HSE06 run on Pb8Se3STe4 (space group I4/mmm) (remark: doubtful: it includes the strain energy of another functional's geometry) finished: energy of mixing ΔE_mix (reference states: Pb2SeTe and Pb2STe, both in space group P4/mmm) = -0.343 meV/atom